Calculated properties

Within HSE06, Na substituting for Mg in MgGeP2 in I-42d (1 in 8) is found to have a calculated largest gap near EF of 1.647 eV, a calculated energy gap between occupied and unoccupied states of 0.000 eV, a net spin magnetization integrated over the cell of 1 Bohr magnetons and a maximum local spin moment of 0.109 Bohr magnetons. As measured, undoped MgGeP2 (sphalerite, F-43m) has a band gap of 2.0 eV.
Within SCAN+rVV10, Ca substituting for Ga in zinc-blende GaP in F-43m (1 in 16) is found to have a calculated largest gap near EF of 1.727 eV and a calculated energy gap between occupied and unoccupied states of 0.000 eV. In experiments on GaP (F-43m), the band gap is 2.3 eV (p-type).